crystal, symmetry, system, method, remark, E_f [eV]
rhombohedral SrBiO3, R3, "neutral Li_i center, relative to the pure elements, supercell of 30 atoms", WC, doubtful: it includes the strain energy of another functional's geometry, -1.46